Calculated properties

| Formula | Symmetry | System | Functional | Remark | Static dielectric constant | measured |
|---|---|---|---|---|---|---|
| tetragonal La$_{2}$Pd$_{2}$O$_{5}$ | #84 | - | PBEsol | - | 18.7 | - |
| SrCa2As2 | P-3m1 | +1.2% biaxial strain in the (0001) plane | r2SCAN | - | 13.4 | - |
| BaTe | Pm-3m | - | PBEsol | doubtful | 29.0 | - |
| orthorhombic rubidium pentafluoroantimonate(III) (Rb$_{2}$SbF$_{5}$) | #63 | - | PBEsol | - | 8.1 | - |
| orthorhombic ordered Sc$_{0.25}$Ga$_{0.25}$Al$_{0.5}$N | #65 | - | PBEsol | - | 32.4 | - |
| Ag2Al2SSe3 | C2 | +2.4% uniaxial strain along [100] | PBEsol | doubtful | 9.4 | - |
| Mg2CdSe2Te | Cmc21 | -1% uniaxial strain along [100] | r2SCAN | - | 8.0 | - |
| tetragonal AuSbO$_{4}$ | #82 | - | PBEsol | - | 8.1 | - |
| orthorhombic potassium aurate(III) (KAuO$_{2}$) | #63 | +1.5% biaxial strain in the (001) plane | r2SCAN | - | 6.2 | - |
| monoclinic potassium diiodoaurate(I) (KAuI$_{2}$) | #12 | - | r2SCAN | - | 3.7 | - |
| cubic HfPdGe | #216 | - | PBEsol | - | 21.9 | - |
| trigonal AcScTeO$_{6}$ | #149 | - | r2SCAN | - | 13.5 | - |
| CaAgAsO4 | I-4 | - | r2SCAN | - | 7.0 | - |
| KInO2 | P63/mmc | - | LDA | - | 9.8 | - |
| BeCdSeTe | Pmm2 | - | SG4 | doubtful | 10.8 | - |
| tetragonal RbMgTlF$_{4}$ | #107 | -1.2% biaxial strain in the (001) plane | PBEsol | - | 14.3 | - |
| triclinic LiSn$_{2}$Br$_{5}$ | #1 | - | PBEsol | - | 22.3 | - |
| tetragonal strontium orthogermanate (Sr$_{2}$GeO$_{4}$) | #139 | - | PBEsol | - | 17.2 | - |
| orthorhombic Ge$_{2}$N$_{2}$O | #36 | +3% uniaxial strain along [010] | PBEsol | - | 7.7 | - |
| SnGe3C4 | Amm2 | - | r2SCAN | - | 11.0 | - |
| monoclinic ordered MgSiP$_{1.5}$As$_{0.5}$ | #5 | - | r2SCAN | - | 10.3 | - |
| monoclinic ordered Mg$_{0.25}$Cd$_{0.25}$Zn$_{0.5}$Te$_{0.75}$S$_{0.25}$ | #8 | - | PBEsol | doubtful | 10.9 | - |
| orthorhombic BaScAgS$_{2}$Se | #63 | at 3 GPa | PBEsol | doubtful | 22.5 | - |
| rhombohedral Bi$_{2}$ScAlO$_{6}$ | #146 | +0.75% biaxial strain in the (0001) plane | PBEsol | - | 47.9 | - |
| ZnGa2SeSTe2 | #1 | - | r2SCAN | - | 10.7 | - |
| calcium titanate-type magnesium aluminium oxide | - | +0.75% uniaxial strain along [100] | r2SCAN | - | 14.7 | unstrained MgAl2O4 (spinel, Fd-3m): static permittivity = 8.4 (single crystal, 298 K, at 1 MHz) |
| monoclinic Ga$_{2}$ScAsS$_{3}$ | #8 | - | r2SCAN | doubtful | 9.8 | - |
| rhombohedral KLuO$_{2}$ | #160 | - | PBEsol | - | 14.1 | - |
| tetragonal Ba$_{2}$TeH$_{2}$ | #139 | - | PBEsol | - | 13.1 | - |
| Cs2ZnSnTe4 | I-42m | - | PBEsol | doubtful | 10.7 | - |
| Rb2TlInO4 | P2/m | -1% biaxial strain in the (010) plane | r2SCAN | - | 11.7 | - |
| rhombohedral Sr$_{2}$AuO$_{2}$Cl | #166 | - | PBEsol | - | 8.6 | - |